Q: What does r2SCAN give for WSb₂O₆ (space group P2₁/c, monoclinic)?
A: The enthalpy of formation is -1.83 eV atom⁻¹.

In the lab, RhSi (P213) shows a formation enthalpy of -122.17 kJ/mol.
Q: What does r2SCAN give for B20 RhSi (space group P2₁3, cubic)?
A: The enthalpy of formation is -0.81 eV atom⁻¹.

Q: What does r2SCAN+rVV10 give for Ca₂AgGaTe₄ (space group I4̄2m, tetragonal)?
A: The enthalpy of formation is -0.89 eV atom⁻¹.

Task: estimate the r2SCAN result for Zn₂PtO₄ (space group Imma, orthorhombic).
Answer: enthalpy of formation -1.22 eV atom⁻¹